Simulation summary

compound	symmetry	case	functional	remark	result
NbGe	Fm-3m, #225	-	PBE	-	average DOS within approximately ±0.2 eV of the Fermi level 0.762 states/eV per atom; Fermi velocity averaged over the Fermi surface 4.738 10⁵ m/s
Ni2Ir2SiGe3	Pm, #6	-	AM05	doubtful: the k-mesh, or the interpolation on it, may be too coarse	average DOS within approximately ±0.2 eV of the Fermi level 0.320 states/eV per atom
CuGaS2	P4/mmm	+3% uniaxial strain along [001], other dimensions held	PBEsol	-	average DOS within approximately ±0.2 eV of the Fermi level 0.391 states/eV per atom; Fermi velocity averaged over the Fermi surface 6.813 10⁵ m/s; ΔE vs. the undeformed cell 7.753 meV/atom; uniaxial stress σ (positive in tension) 5.104 GPa
YSbTe4	P-6m2, #187	-	rev-vdW-DF2	-	average DOS within approximately ±0.2 eV of the Fermi level 0.532 states/eV per atom
Ge2Si5C	Pmm2	+1.8% shear strain between [010] and [001]	GFN1-xTB (tight binding)	-	average DOS within approximately ±0.2 eV of the Fermi level 0.036 states/eV per atom; ΔE vs. the undeformed cell 1.169 meV/atom; τ_shear 1.049 GPa
PbGaCo4Mn2	R-3m, #166	-	PBEsol	-	average DOS within approximately ±0.2 eV of the Fermi level 0.467 states/eV per atom; DOS spin polarization near E_F 67.68 %; largest local spin magnetic moment μ_spin 2.813 μ_B
Pb3ScB3	R3m, #160	-	LDA	-	average DOS within approximately ±0.2 eV of the Fermi level 0.622 states/eV per atom
NbTiCN	P3m1, #156	same cell size and shape as TiMoCN	PBE	-	average DOS within approximately ±0.2 eV of the Fermi level 0.533 states/eV per atom